compound & space group & functional & directional harmonic mean hole mass ⟨1/m$_{h}$*⟩⁻¹ [m_0] & ΔH$_{mix}$ relative to Cd$_{4}$ZnS$_{5}$ (Cm) and Cd$_{4}$ZnSe$_{5}$ (Cm) [meV atom⁻¹] \\
\hline
Cd4ZnSe4S & Cm & PW91 & 0.193 & 6.154 \\